First-principles data

Task: estimate the HSE result for the (001) surface plane of Pd3AuSn (C2/c) (9.2 Å film) (remark: doubtful: it includes the strain energy of another functional's geometry).
Answer: surface energy 1.07 J/m2

Q: What does HSE give for USbTe (P4/nmm) (remark: doubtful: it includes the strain energy of another functional's geometry)?
A: The energy of formation is -1.11 eV/atom.

Task: estimate the HSE result for Zn2Si2P3Sb (C2).
Answer: bulk modulus 80 GPa

Q: What does GGA-PBEsol give for MnCo3Fe6Ni6 (I4mm)?
A: The volume is 10.7 Å³/atom.